compound, system, functional, remark, result
"HO2⁻ cleavage of the Si–N bond in Si(NH2)F2–N(SiH3)2 (Si3N4 cluster model) in aqueous solution, without O–O bond scission", "associative pathway, 3 additional explicit waters, etchant concentration 1 mol/L", r²SCAN-D4/SMD//B3LYP-D4, "this method missed its lab check; in ωB97M-V/SMD it lies below a neighboring minimum, so is no barrier from that side", ΔG‡ of TS4 measured from the separated reactants at 25 °C (step with 2 H transfers) -22.3 kJ/mol
the aqueous cleavage of the Si-O bond of Si(C6H5)(OH)2-OSiH3 (a cluster model of a low-k film or a silane's monolayer) by HF with H3O⁺, "3 further explicit waters, etchant at 1 mol/L, its parts already together, associative path", ωB97M-V/SMD//B3LYP-D4, "this method missed its lab check; in ωB97M-V/SMD it lies below a neighboring minimum, so is no barrier from that side", ΔG‡ of TS4 (Si–O bond scission) measured from the separated reactants at 25 °C 33.5 kJ/mol
"SiH2(OH)-SiH3 + HF2⁻ + NH4⁺ (aqueous Si–Si cleavage, Si cluster model)", "associative mechanism, 3 additional explicit waters, preformed etchant complex at 1 mol/L", r²SCAN-D4/SMD//B3LYP-D4, "this method missed its lab check; in ωB97M-V/SMD it lies below a neighboring minimum, so is no barrier from that side", "ΔG_TS4 relative to the sum of the isolated reactants (H transfer, T = 25 °C) 41.3 kJ/mol"
the aqueous cleavage of the Si-N bond of SiF3-N(SiH3)2 (a cluster model of silicon nitride) by water (helped by acetic acid), "3 further explicit waters, etchant at 1 mol/L, associative path", r²SCAN-D4/SMD//B3LYP-D4, this method missed its lab check, "ΔG‡ of TS4 (Si–N bond scission) measured from the separated reactants at 25 °C 7.0 kJ/mol; relative Gibbs energy of the post-reaction complex (25 °C, separated reactants as zero) -17.4 kJ/mol"
the aqueous cleavage of the Si-N bond of SiF3-N(SiH3)2 (a cluster model of silicon nitride) by F⁻, "1 further explicit water, etchant at 1 mol/L, associative path", PBE0-D3(BJ)/SMD//B3LYP-D4, "this method missed its lab check; with so few waters the separated reactants lie too high, so the etchant seems too reactive", "ΔG‡ of TS4 (Si–N bond scission) measured from the separated reactants at 25 °C -53.7 kJ/mol; relative Gibbs energy of the post-reaction complex (25 °C, separated reactants as zero) -86.1 kJ/mol"
cleavage of the Si–O bond in the Ti silicate model cluster SiF3-OTi(OH)3 by aqueous OH⁻, "associative pathway, 3 additional explicit waters, etchant concentration 1 mol/L", ωB97M-V/C-PCM//B3LYP-D4, "this method missed its lab check; includes the metal's uptake of water; the metal may hold too few waters; forms with a further bridge, which can be much lower, were left out", "ΔG‡ of TS4 (Si–O bond scission) measured from the separated reactants at 25 °C -16.3 kJ/mol; relative Gibbs energy of the post-reaction complex (25 °C, separated reactants as zero) -63.1 kJ/mol"
aqueous-phase silicon–nitrogen bond hydrolysis assisted by H3PO4 in silicon nitride modeled as the Si(NH2)3-N(SiH3)2 cluster, "associative pathway, 3 additional explicit waters, etchant concentration 1 mol/L", r²SCAN-D4/SMD//B3LYP-D4, this method missed its lab check, "Gibbs energy of the Si–O bond-forming transition state TS4 referenced to infinitely separated reactants at 25 °C -17.4 kJ/mol; ΔG for forming the fourth intermediate, an adduct, from the isolated reactants at 25 °C -54.1 kJ/mol; Gibbs free energy at 25 °C of adduct intermediate Int5 referenced to the infinitely separated reactants -87.6 kJ/mol; G(TS6) − G(separated reactants), H transfer, 25 °C -54.9 kJ/mol; Gibbs free energy change ΔG from the free reactants to the 6th intermediate (adduct) at 25 °C -54.7 kJ/mol; Gibbs free energy of TS7 relative to separated reactants (Si–N cleavage, 25 °C) -27.2 kJ/mol"
hydrolytic ring opening of the silicon nitride model cluster Si(NH2)2NH(SiH2NH)3 at the Si–N bond of Si(NH2)2-NH with H3PO4 assistance in aqueous solution, "associative pathway, 3 additional explicit waters, etchant concentration 1 mol/L", LC-ωPBE-D3(BJ)/SMD//B3LYP-D4, "this method missed its lab check; in ωB97M-V/SMD it lies below a neighboring minimum, so is no barrier from that side", "ΔG_TS4 relative to the sum of the isolated reactants (H transfer, T = 25 °C) -40.9 kJ/mol"
aqueous-phase Si–N bond scission by HF + H3O⁺ in the SiCN model cluster Si(NH2)3-N(CH3)SiH3, "associative mechanism, 3 additional explicit waters, preformed etchant complex at 1 mol/L", ωB97M-V/SMD//B3LYP-D4, this method missed its lab check, "Gibbs energy of the Si–F bond-forming transition state TS4 referenced to infinitely separated reactants at 25 °C -78.3 kJ/mol; ΔG for forming the fourth intermediate, an adduct, from the isolated reactants at 25 °C -155.7 kJ/mol; G(TS6) − G(separated reactants), H transfer, 25 °C -118.5 kJ/mol; Gibbs free energy change ΔG from the free reactants to the 6th intermediate (adduct) at 25 °C -132.1 kJ/mol; Gibbs free energy of TS7 relative to separated reactants (Si–N cleavage, 25 °C) -113.8 kJ/mol"
Ge–O bond cleavage by F⁻ in the germanium silicate cluster model GeF3-OSi(OH)3 in aqueous solution, "associative pathway, 3 additional explicit waters, etchant concentration 1 mol/L", LC-ωPBE-D3(BJ)/SMD//B3LYP-D4, this method missed its lab check, "ΔG‡ of TS4 (Ge–O bond scission) measured from the separated reactants at 25 °C -41.8 kJ/mol; relative Gibbs energy of the post-reaction complex (25 °C, separated reactants as zero) -72.4 kJ/mol"
"aqueous reaction SiF3-NHSiF3 + F⁻ (Si–N cleavage, SiN_x cluster model)", "associative pathway, 3 additional explicit waters, etchant concentration 1 mol/L", ωB97M-V/SMD//B3LYP-D4, this method missed its lab check, "ΔG‡ of TS4 (Si–N bond scission) measured from the separated reactants at 25 °C -49.9 kJ/mol; relative Gibbs energy of the post-reaction complex (25 °C, separated reactants as zero) -71.5 kJ/mol"
"Si(NH2)2(OH)-NHSiH3 + H3PO4 reaction in water (Si–N bond breaking, silicon nitride cluster model)", "associative pathway, 4 additional explicit waters, etchant concentration 1 mol/L", LC-ωPBE-D3(BJ)/SMD//B3LYP-D4, "this method missed its lab check; in ωB97M-V/SMD it lies below a neighboring minimum, so is no barrier from that side", "ΔG_TS4 relative to the sum of the isolated reactants (H transfer, T = 25 °C) -53.8 kJ/mol"
the aqueous cleavage of the Si-O bond of SiF3-OSn(OH)3 (a cluster model of a silicate of Sn) by F⁻, "3 further explicit waters, etchant at 1 mol/L, associative path", ωB97M-V/SMD//B3LYP-D4, "this method missed its lab check; in ωB97M-V/SMD it lies below a neighboring minimum, so is no barrier from that side; includes the metal's uptake of water; the metal may hold too few waters; forms with a further bridge, which can be much lower, were left out", "ΔG_TS4 relative to the sum of the isolated reactants (H transfer, T = 25 °C) -76.6 kJ/mol"
OH⁻ attack on a SiF3-OSi(OH)3 cluster representing SiO2 with Si–O bond rupture in aqueous medium, "associative pathway, 6 additional explicit waters, etchant concentration 1 mol/L", PBE0-D3(BJ)/SMD//B3LYP-D4, "this method missed its lab check; in ωB97M-V/SMD it lies below a neighboring minimum, so is no barrier from that side", "ΔG‡ of TS4 measured from the separated reactants at 25 °C (step with 2 H transfers) -30.9 kJ/mol; ΔG‡ of TS5 measured from the separated reactants (H-transfer step, 25 °C) -31.5 kJ/mol"
aqueous-phase silicon–nitrogen bond scission by two HF in silicon nitride modeled as the Si(NH2)F2-NHSiH3 cluster, "associative mechanism, 3 additional explicit waters, preformed etchant complex at 1 mol/L", r²SCAN-D4/SMD//B3LYP-D4, "this method missed its lab check; no saddle was found, so a constrained structure stands in for it", ΔG‡ of TS4 (Si–N bond scission) measured from the separated reactants at 25 °C -69.1 kJ/mol